DFT results

TbSF (space group P4/nmm) by DD-r2SCANH (remark: 4f levels left out) → minimum direct energy gap less the fundamental gap with the dielectric-dependent hybrid DD-r²SCANH 0.00 eV
RbInO (space group #12) by DD-r2SCANH with spin-orbit coupling → minimum direct energy gap less the fundamental gap with the dielectric-dependent hybrid DD-r²SCANH 0.67 eV
KScGe2O6 (space group #15) by DD-r2SCANH with spin-orbit coupling → minimum direct energy gap less the fundamental gap with the dielectric-dependent hybrid DD-r²SCANH 0.08 eV
KSrNb2O6F (space group Ima2) by DD-r2SCANH with spin-orbit coupling → minimum direct energy gap less the fundamental gap with the dielectric-dependent hybrid DD-r²SCANH 0.22 eV
HgGa2Se2 (space group #166) by DD-r2SCANH with spin-orbit coupling → minimum direct energy gap less the fundamental gap with the dielectric-dependent hybrid DD-r²SCANH 0.05 eV
Bi2O2Se (space group #139) by DD-r2SCANH with spin-orbit coupling → minimum direct energy gap less the fundamental gap with the dielectric-dependent hybrid DD-r²SCANH 0.85 eV
ilmenite NaSbO3 (space group R-3) by DD-r2SCANH with spin-orbit coupling → minimum direct energy gap less the fundamental gap with the dielectric-dependent hybrid DD-r²SCANH 0.15 eV
chalcopyrite LiGaTe2 by DD-r2SCANH with spin-orbit coupling → minimum direct energy gap less the fundamental gap with the dielectric-dependent hybrid DD-r²SCANH 0.13 eV
MgZn3Se4 (space group #121) by DD-r2SCANH with spin-orbit coupling → minimum direct energy gap less the fundamental gap with the dielectric-dependent hybrid DD-r²SCANH 0.00 eV
LiInSi2O6 (space group #15) by DD-r2SCANH with spin-orbit coupling → minimum direct energy gap less the fundamental gap with the dielectric-dependent hybrid DD-r²SCANH 0.15 eV
NaLiHfO3 (space group #15) by DD-r2SCANH with spin-orbit coupling → minimum direct energy gap less the fundamental gap with the dielectric-dependent hybrid DD-r²SCANH 0.13 eV
Sc4As2O9 (space group #1) by DD-r2SCANH with spin-orbit coupling → minimum direct energy gap less the fundamental gap with the dielectric-dependent hybrid DD-r²SCANH 0.32 eV